First-principles data

## the reaction MoCl5* + H* → MoCl4* + HCl* on Mo/Si-terminated tetragonal MoSi2(110)
harmonic transition-state theory on rev-vdW-DF2 results
remark: this method missed its lab check on barriers; the saddle is only one stage's, and another may be higher; DFT didn't follow the whole path
log10 of the forward rate constant in s⁻¹ (200 °C, per site at unit coverages): -8.1
log10 of the forward rate constant in s⁻¹ (300 °C, per site at unit coverages): -4.4
log10 of the forward rate constant in s⁻¹ (400 °C, per site at unit coverages): -1.8
log10 of the backward rate constant in s⁻¹ (300 °C, per site at unit coverages): 0.8

## elementary step Al(CH3)Br* → AlBr* + CH3* on the Al-terminated D0₂₃-ZrAl3(110) slab
harmonic transition-state theory on r2SCAN+rVV10//rev-vdW-DF2 results
remark: the same calculation in rev-vdW-DF2 missed its lab check on barriers
log10 of the forward rate constant in s⁻¹ (200 °C): 7.7
log10 of the forward rate constant in s⁻¹ (300 °C): 8.5
log10 of the forward rate constant in s⁻¹ (400 °C): 9.0
log10 of the backward rate constant in s⁻¹ (300 °C, per site at unit coverages): 11.9

## Cl loss from adsorbed RhCl3 to give RhCl2* and Cl* on the Al/Rh termination of RhAl(110) after preadsorption of 4.9 C2H5/nm², surface cell area 1.01 nm²
harmonic transition-state theory on RPBE//rev-vdW-DF2 results
remark: the layer rearranges into a higher form than its reference, and a lower one may exist; may be too fast, as any rise to the separated fragments isn't counted; further bonds break past the saddle
log10 of the forward rate constant in s⁻¹ (200 °C): 9.2
log10 of the forward rate constant in s⁻¹ (300 °C): 10.0
log10 of the forward rate constant in s⁻¹ (400 °C): 10.5
log10 of the reaction probability per collision from the gas (300 °C, if the layer doesn't block it): -1.1

## the reaction Ru(cyclo[CCHCHCHCH])(C2H5)(CO)2* → Ru(C2H5)(CO)2* + cyclo[CCHCHCHCH]* on Ru(10-11)
harmonic transition-state theory on RPBE//rev-vdW-DF2 results
remark: a ligand is bound by another atom than usual; an adsorbate's ring lies on the surface, and has nearly left its metal
log10 of the forward rate constant in s⁻¹ (200 °C): 7.6
log10 of the forward rate constant in s⁻¹ (300 °C): 8.8
log10 of the forward rate constant in s⁻¹ (400 °C): 9.6

## SiBr2N(CH3)2* dissociation into N(CH3)2* + SiBr2* on the silicon-terminated (210) surface of HfSi (b < c < a setting)
harmonic transition-state theory on RPBE//rev-vdW-DF2 results
remark: a bond is so stretched that an adsorbate may be little more than its pieces; the barrier may be far too high, as the path may not begin at the reactant's lowest pose
log10 of the forward rate constant in s⁻¹ (200 °C): 3.5
log10 of the forward rate constant in s⁻¹ (300 °C): 5.2
log10 of the forward rate constant in s⁻¹ (400 °C): 6.5

## reaction Co(iPr-dad)* → Co* + iPr-dad* on Co/Si-terminated CoSi2(110), iPr-dad: 1,4-diisopropyl-1,4-diazabutadiene
harmonic transition-state theory on rev-vdW-DF2 results
remark: this method missed its lab check on barriers; no saddle was found on the path
log10 of the forward rate constant in s⁻¹ (200 °C): 8.2
log10 of the forward rate constant in s⁻¹ (300 °C): 9.2
log10 of the forward rate constant in s⁻¹ (400 °C): 9.9
log10 of the backward rate constant in s⁻¹ (300 °C, per site at unit coverages): 6.6

## reaction IrCp(CO)2* + O* → Ir(CO)2* + cyclo[CH(O)CHCHCHCH]* on Ir(111)
harmonic transition-state theory on RPBE//rev-vdW-DF2 results
remark: an adsorbate's ring lies on the surface, and has nearly left its metal; the saddle is only one stage's, and another may be higher; DFT didn't follow the whole path
log10 of the forward rate constant in s⁻¹ (200 °C, per site at unit coverages): -0.6
log10 of the forward rate constant in s⁻¹ (300 °C, per site at unit coverages): 1.9
log10 of the forward rate constant in s⁻¹ (400 °C, per site at unit coverages): 3.7

## bond scission in Rh(CH2CHCH2)3* to give Rh(CH2CHCH2)2* and CH2CHCH2* on Rh(111) with a pre-existing NH adlayer of density 3.8 nm⁻², surface cell area 1.57 nm²
harmonic transition-state theory on rev-vdW-DF2 results
remark: this method missed its lab check on clean surfaces' barriers; only an estimate, as no saddle converged; may be too fast, as any rise to the separated fragments isn't counted
log10 of the forward rate constant in s⁻¹ (200 °C): 6.8
log10 of the forward rate constant in s⁻¹ (300 °C): 7.9
log10 of the forward rate constant in s⁻¹ (400 °C): 8.7

## SiCl4* → SiCl3* + Cl* on Co/Si-terminated CoSi(100) with 1.3 iPr-amd per nm², 1.56 nm² cell, iPr-amd: N,N'-diisopropylacetamidinate
harmonic transition-state theory on r2SCAN+rVV10//rev-vdW-DF2 results
remark: the same calculation in rev-vdW-DF2 missed its lab check on clean surfaces' barriers; DFT didn't follow the whole path; the slab's lower magnetic state isn't used; may be too fast, as any rise to the separated fragments isn't counted
log10 of the forward rate constant in s⁻¹ (200 °C): 6.5
log10 of the forward rate constant in s⁻¹ (300 °C): 7.6
log10 of the forward rate constant in s⁻¹ (400 °C): 8.3

## reaction ZrBr2* → ZrBr* + Br* on Si-terminated ZrSi2(021) (axes c < a < b)
harmonic transition-state theory on optB88-vdW//rev-vdW-DF2 results
remark: the same calculation in rev-vdW-DF2 missed its lab check on barriers
log10 of the forward rate constant in s⁻¹ (200 °C): 4.8
log10 of the forward rate constant in s⁻¹ (300 °C): 6.1
log10 of the forward rate constant in s⁻¹ (400 °C): 7.1
log10 of the backward rate constant in s⁻¹ (300 °C, per site at unit coverages): 6.8

## dissociation of adsorbed HF into adsorbed F and H on Si-terminated NbSi2(10-12) precovered with 16.3 F per nm², surface cell area 1.53 nm²
harmonic transition-state theory on RPBE//rev-vdW-DF2 results
remark: the surface itself rearranges; the layer has a lower arrangement that the search missed; the barrier may be too high, as the path starts above the reactants' lowest state; the layer rearranges into a higher form than its reference, and a lower one may exist; may include a further rebuilding of the surface
log10 of the forward rate constant in s⁻¹ (200 °C): -4.7
log10 of the forward rate constant in s⁻¹ (300 °C): -1.9
log10 of the forward rate constant in s⁻¹ (400 °C): 0.1

## bond-breaking step CH3CH* → CH3* + CH* on η2-CuAl(001) (b < c < a) terminated in Al/Cu
harmonic transition-state theory on optB88-vdW//rev-vdW-DF2 results
remark: the same calculation in rev-vdW-DF2 missed its lab check on barriers
log10 of the forward rate constant in s⁻¹ (200 °C): -9.1
log10 of the forward rate constant in s⁻¹ (300 °C): -5.2
log10 of the forward rate constant in s⁻¹ (400 °C): -2.4
log10 of the backward rate constant in s⁻¹ (300 °C, per site at unit coverages): -6.8

## cyclo[C(CH3)N(CH3)SiHN(CH3)]* ring-opening to SiHN(C(CH3)(NCH3))(CH3)* over Ni(111)
harmonic transition-state theory on optB88-vdW//rev-vdW-DF2 results
remark: the same calculation in rev-vdW-DF2 missed its lab check on barriers; a lower path, on which other bonds change too, may exist
log10 of the forward rate constant in s⁻¹ (200 °C): 10.0
log10 of the forward rate constant in s⁻¹ (300 °C): 10.5
log10 of the forward rate constant in s⁻¹ (400 °C): 10.8
log10 of the backward rate constant in s⁻¹ (300 °C): 6.9

## *MoF5 → *MoF4 + *F on NH*-precovered Mo(110), 10.7 NH* nm⁻², surface cell area 1.12 nm²
harmonic transition-state theory on RPBE//rev-vdW-DF2 results
remark: the layer rearranges into a higher form than its reference, and a lower one may exist; an adsorbed state may be short-lived; it may split as it lands; the barrier may be too high, as the path starts above the reactants' lowest state; the saddle has no imaginary mode on a rigid slab; may be too fast, as any rise to the separated fragments isn't counted
log10 of the forward rate constant in s⁻¹ (200 °C): 7.0
log10 of the forward rate constant in s⁻¹ (300 °C): 8.0
log10 of the forward rate constant in s⁻¹ (400 °C): 8.8

## loss of one H atom from adsorbed CH3CHCHC to the Pt(111) surface, leaving CH2CHCHC* and H*
harmonic transition-state theory on RPBE//rev-vdW-DF2 results
remark: the barrier may be too low, as DFT didn't follow the whole path
log10 of the forward rate constant in s⁻¹ (200 °C): 6.7
log10 of the forward rate constant in s⁻¹ (300 °C): 7.9
log10 of the forward rate constant in s⁻¹ (400 °C): 8.7
log10 of the backward rate constant in s⁻¹ (300 °C, per site at unit coverages): 8.8

## the reaction Co(CO)3(NO)* → Co(CO)3* + NO* on Al/Co-terminated CoAl(110) precovered with 4.4 H per nm², 0.91 nm² cell
harmonic transition-state theory on optB88-vdW//rev-vdW-DF2 results
remark: the same calculation in rev-vdW-DF2 missed its lab check on clean surfaces' barriers; the program warned about an electronic state; may be too fast, as any rise to the separated fragments isn't counted
log10 of the forward rate constant in s⁻¹ (200 °C): 4.8
log10 of the forward rate constant in s⁻¹ (300 °C): 6.3
log10 of the forward rate constant in s⁻¹ (400 °C): 7.4
log10 of the reaction probability per collision from the gas (300 °C, if the layer doesn't block it): 0.0

## elementary step SiHCl3* → SiCl3* + H* on the Si termination of Mo3Si(110) at 14.8 nm⁻² F precoverage, surface cell area 1.35 nm²
harmonic transition-state theory on optB88-vdW//rev-vdW-DF2 results
remark: the same calculation in rev-vdW-DF2 missed its lab check on clean surfaces' barriers; the surface itself rearranges; the layer rearranges into a lower form than its reference; the layer has a lower arrangement that the search missed; counts from the reactant's rearranged layer; the top may be too high, as its layer is in a higher form than the reactant's; may include a further rebuilding of the surface; the barrier may be too low, as DFT didn't follow the whole path
log10 of the forward rate constant in s⁻¹ (200 °C): -4.7
log10 of the forward rate constant in s⁻¹ (300 °C): -1.8
log10 of the forward rate constant in s⁻¹ (400 °C): 0.2

## the reaction Hf(Cp)* → Hf(cyclo[CCHCHCHCH])* + H* on Hf/N-terminated HfN(100)
harmonic transition-state theory on rev-vdW-DF2 results
remark: this method missed its lab check on barriers
log10 of the forward rate constant in s⁻¹ (200 °C): 1.4
log10 of the forward rate constant in s⁻¹ (300 °C): 3.3
log10 of the forward rate constant in s⁻¹ (400 °C): 4.7
log10 of the backward rate constant in s⁻¹ (300 °C, per site at unit coverages): 2.0

## the reaction cyclo[C(CH3)(SiH)CHCHCHCH]* → cyclo[C(CH3)(Si)CHCHCHCH]* + H* on Sc/Si-terminated ScSi(010) (axes c < a < b)
harmonic transition-state theory on rev-vdW-DF2 results
remark: this method missed its lab check on barriers
log10 of the forward rate constant in s⁻¹ (200 °C): 8.9
log10 of the forward rate constant in s⁻¹ (300 °C): 9.7
log10 of the forward rate constant in s⁻¹ (400 °C): 10.3
log10 of the backward rate constant in s⁻¹ (300 °C, per site at unit coverages): 8.1

## Si2Cl6* dissociation to SiCl2SiCl3* and Cl* on CH3CH(CH3)O-precovered (3.7 nm⁻²), Si-terminated C54-TiSi2(111), surface cell area 1.36 nm²
harmonic transition-state theory on rev-vdW-DF2 results
remark: this method missed its lab check on clean surfaces' barriers; the surface itself rearranges; the barrier may be too low, as DFT didn't follow the whole path; may be too fast, as any rise to the separated fragments isn't counted
log10 of the forward rate constant in s⁻¹ (200 °C): 4.8
log10 of the forward rate constant in s⁻¹ (300 °C): 6.3
log10 of the forward rate constant in s⁻¹ (400 °C): 7.3
log10 of the reaction probability per collision from the gas (300 °C, if the layer doesn't block it): -6.1

## *AlH2F → *AlHF + *H on NiAl(100) (Al-terminated)
harmonic transition-state theory on optB88-vdW//rev-vdW-DF2 results
remark: the same calculation in rev-vdW-DF2 missed its lab check on barriers
log10 of the forward rate constant in s⁻¹ (200 °C): 9.5
log10 of the forward rate constant in s⁻¹ (300 °C): 10.2
log10 of the forward rate constant in s⁻¹ (400 °C): 10.7
log10 of the backward rate constant in s⁻¹ (300 °C, per site at unit coverages): 8.4
log10 of the reaction probability per collision from the gas (300 °C): 0.0

## surface reaction BH2N(C(CH3)(NCH3))(CH3)(ads) → Me-amd(ads) + BH2(ads) on Cu(111), Me-amd: N,N'-dimethylacetamidinate
harmonic transition-state theory on rev-vdW-DF2 results
remark: this method missed its lab check on barriers; a lower, chelated state may have been missed
log10 of the forward rate constant in s⁻¹ (200 °C): 2.0
log10 of the forward rate constant in s⁻¹ (300 °C): 4.1
log10 of the forward rate constant in s⁻¹ (400 °C): 5.5

## reaction CoCp2* + H* → Co(Cp)* + CpH* on Co(0001)
harmonic transition-state theory on optB88-vdW//rev-vdW-DF2 results
remark: the same calculation in rev-vdW-DF2 missed its lab check on barriers; the path may rise further; a lower path, on which other bonds change too, may exist; an H atom lies under the surface at this top, so a lower path may exist; only an estimate, as no saddle converged
log10 of the forward rate constant in s⁻¹ (200 °C, per site at unit coverages): -3.3
log10 of the forward rate constant in s⁻¹ (300 °C, per site at unit coverages): -0.6
log10 of the forward rate constant in s⁻¹ (400 °C, per site at unit coverages): 1.3
log10 of the backward rate constant in s⁻¹ (300 °C, per site at unit coverages): -8.0

## reaction Al(acac)Cl* → Al(acac)* + Cl* on Al/Cu-terminated θ-CuAl2(101), acac: acetylacetonate
harmonic transition-state theory on rev-vdW-DF2 results
remark: this method missed its lab check on barriers
log10 of the forward rate constant in s⁻¹ (200 °C): 7.3
log10 of the forward rate constant in s⁻¹ (300 °C): 8.5
log10 of the forward rate constant in s⁻¹ (400 °C): 9.4

## the reaction MoBr4* → MoBr3* + Br* on Si-terminated Mo5Si3(110)
harmonic transition-state theory on r2SCAN+rVV10//rev-vdW-DF2 results
remark: the same calculation in rev-vdW-DF2 missed its lab check on barriers; it probably has a faster way to split; no saddle was found on the path
log10 of the forward rate constant in s⁻¹ (200 °C): 9.9
log10 of the forward rate constant in s⁻¹ (300 °C): 10.5
log10 of the forward rate constant in s⁻¹ (400 °C): 10.9
log10 of the backward rate constant in s⁻¹ (300 °C, per site at unit coverages): -9.2
log10 of the reaction probability per collision from the gas (300 °C): 0.0

## HCl dissociation (HCl* → Cl* + H*) on Al/Ir-terminated IrAl(110) carrying 7.8 preadsorbed Cl per square nanometre, surface cell area 1.02 nm²
harmonic transition-state theory on r2SCAN+rVV10//rev-vdW-DF2 results
remark: the same calculation in rev-vdW-DF2 missed its lab check on clean surfaces' barriers; the barrier may be too high, as the path starts above the reactants' lowest state; the layer rearranges into a higher form than its reference, and a lower one may exist
log10 of the forward rate constant in s⁻¹ (200 °C): 4.4
log10 of the forward rate constant in s⁻¹ (300 °C): 5.6
log10 of the forward rate constant in s⁻¹ (400 °C): 6.4
log10 of the reaction probability per collision from the gas (300 °C, if the layer doesn't block it): -7.1

## cyclo[CCHCHCHCH](ads) → cyclo[CCCHCHCH](ads) + H(ads) over Al-terminated Ni2Al3 (10-11)
harmonic transition-state theory on optB88-vdW//rev-vdW-DF2 results
remark: the same calculation in rev-vdW-DF2 missed its lab check on barriers; the barrier may be far too high, as the path may not begin at the reactant's lowest pose
log10 of the forward rate constant in s⁻¹ (200 °C): -0.2
log10 of the forward rate constant in s⁻¹ (300 °C): 2.1
log10 of the forward rate constant in s⁻¹ (400 °C): 3.7
log10 of the backward rate constant in s⁻¹ (300 °C, per site at unit coverages): -2.5

## *MoP(PF3)4 → *MoP(PF3)3 + *PF3 on β-Mo2N(001) (Mo/N-terminated)
harmonic transition-state theory on optB88-vdW//rev-vdW-DF2 results
remark: the same calculation in rev-vdW-DF2 missed its lab check on barriers; a pose with a barely broken bond is lower; the barrier may be too low, as DFT didn't follow the whole path; an earlier saddle may be higher
log10 of the forward rate constant in s⁻¹ (200 °C): 12.6
log10 of the forward rate constant in s⁻¹ (300 °C): 12.7
log10 of the forward rate constant in s⁻¹ (400 °C): 12.7

## reaction Al(C2H5)(EtCp)* → Al(EtCp)* + C2H5* on Al/Ru-terminated RuAl(110)
harmonic transition-state theory on RPBE//rev-vdW-DF2 results
remark: an adsorbate's ring lies on the surface, and has nearly left its metal
log10 of the forward rate constant in s⁻¹ (200 °C): 3.5
log10 of the forward rate constant in s⁻¹ (300 °C): 5.0
log10 of the forward rate constant in s⁻¹ (400 °C): 6.0

## reaction ScCp2Cl* → Sc(cyclo[CCHCHCHCH])CpCl* + H* on Al/Sc-terminated Al3Sc(111) precovered with 10.3 Sc per nm², surface cell area 2.03 nm²
harmonic transition-state theory on optB88-vdW//rev-vdW-DF2 results
remark: the same calculation in rev-vdW-DF2 missed its lab check on clean surfaces' barriers; the program warned about an electronic state; an adsorbed state may be short-lived; it may split as it lands; the surface itself rearranges; may be too fast, as any rise to the separated fragments isn't counted
log10 of the forward rate constant in s⁻¹ (200 °C): 12.9
log10 of the forward rate constant in s⁻¹ (300 °C): 13.0
log10 of the forward rate constant in s⁻¹ (400 °C): 13.1

## NH3* → NH2* + H* on Si/Ti-terminated Ti5Si3(0001)
harmonic transition-state theory on rev-vdW-DF2 results
remark: this method missed its lab check on barriers; the program warned about an electronic state
log10 of the forward rate constant in s⁻¹ (200 °C): 7.2
log10 of the forward rate constant in s⁻¹ (300 °C): 8.1
log10 of the forward rate constant in s⁻¹ (400 °C): 8.8
log10 of the backward rate constant in s⁻¹ (300 °C, per site at unit coverages): -7.2
log10 of the reaction probability per collision from the gas (300 °C): 0.0

## the reaction SiH2Cl2* → SiHCl2* + H* on Ru/Si-terminated CsCl-type RuSi(110) precovered with 12.3 O per nm², 0.97 nm² cell
harmonic transition-state theory on r2SCAN+rVV10//rev-vdW-DF2 results
remark: the same calculation in rev-vdW-DF2 missed its lab check on clean surfaces' barriers; the surface itself rearranges; it may split as it lands; the layer has a lower arrangement that the search missed; the search may have missed a lower arrangement of the layer; may include a further rebuilding of the surface; no saddle, and the path may rise further
log10 of the forward rate constant in s⁻¹ (200 °C): 9.7
log10 of the forward rate constant in s⁻¹ (300 °C): 10.0
log10 of the forward rate constant in s⁻¹ (400 °C): 10.3